First-principles data

Ag2ZnSiS4 [Pc] by r2SCAN -> minimum distance from Ag to its nearest neighbors 2.514 Å, longest Ag bond length in the first coordination shell 2.614 Å
Cu<sub>3</sub>AgIr [Cm] by r2SCAN -> minimum distance from Ag to its nearest neighbors 2.680 Å, longest Ag bond length in the first coordination shell 2.746 Å
Ga<sub>2</sub>AgCuBr<sub>8</sub> [C2] by r2SCAN -> minimum distance from Ag to its nearest neighbors 2.689 Å, longest Ag bond length in the first coordination shell 2.704 Å